crystal  space group  case  method  remark  result  measured
rhombohedral Cs2WBr3Cl3  R3m, rhombohedral  1 + 1 superlattice  MACE-MPA-0 (machine-learned potential)  -  heat of formation -1.4 eV/atom  -
monoclinic LiAsSe2  Cm, monoclinic  -  DFT-PBEsol  -  mean separation ⟨d⟩ between lithium and its 6 closest neighbors 2.743 Å  -
ZrSeTe  -  two-dimensional (2D) nanosheet, two layers, turned 180°, Se over Zr  DFT (LDA)  -  electron work function 5.2 eV  -
orthorhombic ZrTi2VSi2Ge2  Pmmm, orthorhombic  2 + 2 superlattice  r²SCAN+rVV10  doubtful: it includes the strain energy of another functional's geometry  heat of formation -0.4 eV/atom  -
HCaOCl  P63mc  -  DFT-PBEsol  doubtful: it includes the strain energy of another functional's geometry  heat of formation -2.2 eV/atom  -
trigonal Hg4TeSSe2  P3m1, trigonal  1 + 1 superlattice  PBE0  doubtful: the k-mesh, or the interpolation on it, may be too coarse  calculated band gap E_g 0.7 eV  -
fergusonite LuTaO4  C2/c, monoclinic  -  DFT-PBE  -  a 6.939 Å; b lattice parameter 10.88 Å; lattice parameter c 5.050 Å; ρ_calc 9.700 g/cc; average nearest-neighbor distance 1.968 Å; β angle of the conventional unit cell 131.1 deg  LuTaO4 (phase not stated): density = 9.75 g/cm³
GeBi2SeTe3  -  sheet  HSE03  -  calculated direct band gap 1.165 eV  -
BaSrO4  P4/mmm  1 + 1 superlattice  DFT-r2SCAN  -  conduction-band effective mass 0.58 m_0  -
monoclinic Sn2Ge2Se2TeS  Pm, monoclinic  2 + 2 superlattice  r²SCAN+rVV10  -  ρ_calc 5.569 g/cc; average nearest-neighbor distance 2.633 Å; a 4.662 Å; b lattice parameter 3.996 Å; lattice parameter c 22.42 Å; β angle of the conventional unit cell 90.17 deg  -
monoclinic Cd3ZnTeSSe2  Pm, monoclinic  1 + 1 superlattice  DFT-PBEsol  -  atomic volume 27 Å3/atom  -
tetragonal PtPdSi  I-4m2, tetragonal  -  DFT-PBEsol  -  a 4.034 Å; lattice parameter c 5.618 Å; ρ_calc 11.97 g/cc; average nearest-neighbor distance 2.458 Å; mean separation ⟨d⟩ between palladium and its 4 closest neighbors 2.458 Å  -
orthorhombic Pb2Si2CGe3  Pmm2, orthorhombic  -  MACE-MPA-0 (machine-learned potential)  -  elastic-constant Debye temperature T_D 137.8 K  -
BiSbSe2Te  -  two-dimensional (2D) nanosheet, two layers, parallel, Se over Se  DFT (LDA)  -  binding energy per unit area between the two layers 0.118 J m⁻²  -
Hf2N2IBr  -  two-dimensional (2D) nanosheet  PBE+D3(BJ)  -  heat of formation -1.7 eV/atom  -
ZrPdSi2  Pmn21  -  PET-OMAD-S (machine-learned potential)  -  bulk modulus B_0 151 GPa  -